We ran hybrid DFT (HSE06) on interstitial H near the interface of amorphous ZrO2 on amorphous Al2O3 (2.2 Å into the amorphous Al2O3 from interface 1, bonded to 1 O at charge +1, bonded to 1 Al at charge -1) (remark: one site in one model; a metastable level; the H stays a proton, with its electrons on the stack's own atoms; this method missed its lab check) and found that its thermodynamic transition level ε(+1/0) relative to the valence band maximum of amorphous ZrO2 is 4.74 eV, its trap depth below the conduction band of amorphous ZrO2, +1/0 transition is 0.32 eV, its thermodynamic transition level ε(+1/0) relative to the valence band maximum of amorphous Al2O3 is 4.71 eV, its trap depth below the conduction band of amorphous Al2O3, +1/0 transition is 0.72 eV, its thermodynamic transition level ε(0/-1) relative to the valence band maximum of amorphous ZrO2 is 3.36 eV and its trap depth below the conduction band of amorphous ZrO2, 0/-1 transition is 1.70 eV.